formula  space group  experimental value  theory  result
Cu2NiO4  C2/c  -  r²SCAN+U  volumetric mass density 6.11 g/cm3; energy above the lowest-energy combination of other phases 143 meV per atom
Ag1 Bi1 S3 Sn1  P3m1  -  r²SCAN+rVV10  volumetric mass density 6.43 g/cm3; energy above the lowest-energy combination of other phases 53 meV per atom; cohesive energy (E_coh) 3.42 eV/atom
L12 scandium trialuminide  Pm-3m  density = 3.032 g/cm³ (X-ray density)  r2SCAN meta-GGA  volumetric mass density 3.06 g/cm3; energy above the lowest-energy combination of other phases -83 meV per atom; cohesive energy (E_coh) 4.18 eV/atom; D(E_F) 0.30 per eV per atom
In3S4  P-3m1  -  r2SCAN meta-GGA  volumetric mass density 4.29 g/cm3; cohesive energy (E_coh) 3.34 eV/atom; D(E_F) 0.45 per eV per atom